[r²SCAN] amorphous In-Zn oxide (In:Zn = 1:3), Zn atom (bonded to 3 O; to 4 O without the defect; 1.85 Å from the defect) at an O vacancy (charge 0; the missing O was bonded to 2 In and 2 Zn; nearest metals Zn at 1.6 Å, Zn at 1.8 Å, In at 1.9 Å, In at 2.8 Å and Zn at 2.9 Å) (remark: such values missed their lab check; a learned potential made the glass): quadrupole coupling C_Q of ⁶⁷Zn = -19.7 MHz, field-gradient asymmetry η = 0.30
[LAK on r2SCAN geometries] low-density amorphous InGaZnO₄ (5.53 g/cm³), Zn atom (neighbours O at 1.98, 2.05, 2.08 and 2.09 Å; H at 1.75 Å; nearest metal Ga at 3.03 Å; 1.75 Å from the defect) at interstitial H (charge -1; as H on metal; nearest metals Zn at 1.8 Å, In at 1.9 Å, Ga at 2.6 Å, Zn at 2.7 Å and Ga at 3.4 Å) (remark: such values missed their lab check; a learned potential made the glass; usually not the lowest form at this charge): quadrupole coupling C_Q of ⁶⁷Zn = 19.6 MHz, field-gradient asymmetry η = 0.40
[HSE06 on r2SCAN geometries] In-Ga-Zn oxide (amorphous, 5:1:6 metal atomic ratio), Zn atom (bonded to 5 O; 3.81 Å from the defect) at an O vacancy (charge +2; the missing O was bonded to 4 In; nearest metals In at 1.7 Å, In at 2.1 Å, In at 2.3 Å, In at 2.5 Å and Zn at 3.2 Å) (remark: such values missed their lab check; a learned potential made the glass; includes a lasting rearrangement of the glass): quadrupole coupling C_Q of ⁶⁷Zn = -11.8 MHz
[HSE06 on r2SCAN geometries] In-Ga-Zn oxide (amorphous, 4:2:3 metal atomic ratio), Zn atom (bonded to 4 O; 3.95 Å from the defect) at an O vacancy holding two H (charge +2; as one H on metal and a hydroxyl; the missing O was bonded to 2 In and 2 Ga; nearest metals Ga at 1.8 Å, Ga at 2.2 Å, In at 2.4 Å, In at 2.5 Å and Zn at 3.5 Å) (remark: such values missed their lab check; a learned potential made the glass): quadrupole coupling C_Q of ⁶⁷Zn = 19.8 MHz
[r2SCAN with semicore states] amorphous Ga-Zn oxide (Ga:Zn = 1:2), Zn atom (bonded to 4 O at 1.91 to 2.08 Å), defect-free, quenched sample 1 (remark: such values missed their lab check; a learned potential made the glass): quadrupole coupling C_Q of ⁶⁷Zn = 17.2 MHz
[LAK on r2SCAN geometries] In-Ga-Zn oxide (amorphous, 1:1:2 metal atomic ratio), Zn atom (with a share of the trapped electrons; neighbours O at 1.91, 1.95 and 2.02 Å; nearest metal In at 2.60 Å; 2.06 Å from the defect) at an O vacancy holding one H (charge -1; as H on metal; the missing O was bonded to 2 Ga and 1 Zn; nearest metals In at 1.8 Å, Zn at 2.1 Å, Ga at 2.7 Å, In at 3.0 Å and Ga at 3.1 Å) (remark: such values missed their lab check; a learned potential made the glass; it may ionize in a larger cell; metals trap two of the electrons, and in HSE06 such forms are almost never as stable as charge +1): quadrupole coupling C_Q of ⁶⁷Zn = 23.7 MHz, field-gradient asymmetry η = 0.36
[LAK on r2SCAN geometries] In-Ga-Zn oxide (amorphous, 3:1:2 metal atomic ratio), Zn atom (bonded to 5 O; to 4 O without the defect; 3.11 Å from the defect) at interstitial H (charge -1; as a hydroxyl; nearest metals Ga at 2.4 Å, In at 2.6 Å, Zn at 2.7 Å, In at 2.7 Å and In at 2.9 Å) (remark: such values missed their lab check; a learned potential made the glass; metals trap two of the electrons, and in HSE06 such forms are almost never as stable as charge +1; includes a lasting rearrangement of the glass): quadrupole coupling C_Q of ⁶⁷Zn = 23.3 MHz
[HSE06 on r2SCAN geometries] In-Ga-Zn oxide (amorphous, 1:1:4 metal atomic ratio), Zn atom (bonded to 4 O at 1.94 to 1.99 Å), undefected host, quenched structure no. 1 (remark: such values missed their lab check; a learned potential made the glass): quadrupole coupling C_Q of ⁶⁷Zn = 15.2 MHz
[r2SCAN with semicore states] amorphous ternary oxide containing indium and zinc in a mole ratio of 1 to 2, Zn atom (bonded to 5 O at 1.96 to 2.21 Å), undefected host, quenched structure no. 1 (remark: such values missed their lab check; a learned potential made the glass): quadrupole coupling C_Q of ⁶⁷Zn = 12.1 MHz
[LAK on r2SCAN geometries] amorphous ternary oxide containing gallium and zinc in a mole ratio of 1 to 5, Zn atom (bonded to 4 O; 2.39 Å from the defect) at interstitial H (charge +1; as a hydroxyl; nearest metals Zn at 2.4 Å, Zn at 2.6 Å, Zn at 2.6 Å, Zn at 3.0 Å and Ga at 3.0 Å) (remark: such values missed their lab check; a learned potential made the glass): quadrupole coupling C_Q of ⁶⁷Zn = -12.0 MHz
[LAK on r2SCAN geometries] In-Ga-Zn oxide (amorphous, 1:3:2 metal atomic ratio), Zn atom (bonded to 4 O and 1 H; to 5 O without the defect; 2.07 Å from the defect) at an O vacancy holding one H (charge +1; as H on metal; the missing O was bonded to 1 Ga and 3 Zn; nearest metals Ga at 1.7 Å, Zn at 2.1 Å, Zn at 2.1 Å, Zn at 2.3 Å and Ga at 3.0 Å) (remark: such values missed their lab check; a learned potential made the glass; the sign means little, as η is near 1): quadrupole coupling C_Q of ⁶⁷Zn = 22.7 MHz